DFT results

Q: What does PBEsol give for the (110) face of cesium platinum fluoride (Cs₂PtF₆) (space group Fm-3m) (slab thickness = 6.3 Å)?
A: The ionization energy is 6.46 eV.